DFT results

cubic Y$_{2}$O$_{3}$, fluorine at the oxygen position next to silicon at the yttrium position (FO–SiY), q = 0, point group C1 by r²SCAN => ⟨d(Si–O)⟩ over 3 O neighbors of the defect Si 1.702 Å, ⟨d(F–Y)⟩ over 2 Y neighbors of the defect F 2.265 Å, total spin magnetic moment 0 μB